[r2SCAN meta-GGA] EuClF in P4/nmm: dE_g/dP = -59.0 meV/GPa, theoretical V(dE_g/dV) = 3.30 eV, theoretical direct-gap volume deformation potential aV = 3.23 eV, logarithmic volume derivative of the magnetic moment = 0.01, bulk modulus = 55.9 GPa
[r2SCAN meta-GGA] Ti6Ir7Al16 in Fm-3m: unscreened Drude plasma energy = 2.49 eV, solar absorptance at zero transmittance = 45 %, VLT (10 nm film) = 20 %, avg. Im ε_inter for λ from 800 to 2500 nm = 29
[r2SCAN meta-GGA] Y2Mg15Zn2 in R-3m: ε2^inter(0.5 eV) = 131, ε2^inter(0.75 eV) = 74, ε2^inter(1 eV) = 57, ε2^inter(1.25 eV) = 47, ε2^inter(1.5 eV) = 43, ε2^inter(2 eV) = 25
[r2SCAN meta-GGA] Sc3TiC2Se2 in P3m1: hyperbolic spectral bandwidth Δ(ħω) = 0.17 eV, avg. Im ε_inter for λ from 800 to 2500 nm = 5.7
[r2SCAN meta-GGA] La10Si3Sb3 in P-62m: electric field gradient Vzz at Si = 1.81 ×10²¹ V/m², η of the EFG at Si = 0.87, electric field gradient Vzz at Sb = 6.69 ×10²¹ V/m², η of the EFG at Sb = 0.30, absolute value of the nuclear quadrupole coupling constant of antimony = 87.8 MHz, highest nuclear quadrupole resonance frequency of antimony = 25.9 MHz
[r2SCAN meta-GGA] Hf5TaN6 in C2/m: bulk modulus B0 = 291 GPa
[r²SCAN+rVV10] Y4Bi2PTe in P2/m: ε2^inter(3 eV) = 13, ε2^inter(5 eV) = 9.1
[r2SCAN meta-GGA] TiCuAl in Imma: elastic stiffness C44 = 94.7 GPa, elastic stiffness C55 = 89.6 GPa, elastic stiffness C66 = 86.6 GPa
[r²SCAN+U+rVV10] Co(NH3)2Cl2 in C2/m: ΔE to next VB (same spin) = 0.00 eV
[r²SCAN+U] 2H-AgNiO2 in P6_3/mmc: wavelength of the reflectance dip = 480 nm, reflectance at the dip = 16 %
[r²SCAN+rVV10] La2RhAgBi4 in P-4m2: electric field gradient Vzz at Ag = 2.49 ×10²¹ V/m², η of the EFG at Ag = 0.00
[r²SCAN+rVV10 shifted to the HSE06 gap] LiSc(IO3)4 in P-1: long-wavelength refractive index = 2.01, ε∞ = 4.02, refractive index at 589 nm = 2.06, birefringence in the long-wavelength limit = 0.174, birefringence Δn at 589 nm = 0.191, V-number = 27